Ti2CdPb in Pmmm, (001)-plane biaxial strain: +1.5% | PET-OMAD-S (machine-learned potential) | average volume per atom: 19.3 Å³ per atom
CrTaC2 in R-3m | LDA | magnetization M: 0.35 μ_B/atom